Calculated properties

gaseous MoCl2(NH2)⁻, quintet, anion of: amidodichloromolybdenum | ωB97X-D3(BJ) | ZPE 0.713 eV | harmonic wavenumber of the lowest-frequency vibration 59 1/cm | ω$_{max}$ (harmonic) 3622 1/cm
gaseous CuO2⁻, anion of: copper dioxide | ωB97M-V//ωB97X-D3(BJ) | 2S+1 (ground state) 3